Q: What does DFT-PBEsol give for Pd8SeS (P-4) (+0.8% uniaxial strain along [100])?
A: The DOS within ~0.2 eV of EF is 0.485 states/eV per atom, the total energy per atom referenced to zero strain is 0.422 meV per atom and the uniaxial stress σ (positive in tension) is 1.108 GPa.

Task: estimate the hybrid DFT (HSE06) result for Ba2BiSbO6 (R-3) (+0.5% biaxial strain in the (0001) plane).
Answer: energy at which optical absorption first reaches 10 per micrometre 3.970 eV, reflectance at 589 nm 13.27 %, index of refraction at 589 nm 2.146, Im(ñ) at 589 nm 0.000, index of refraction at 193 nm 1.954 and Im(ñ) at 193 nm 0.825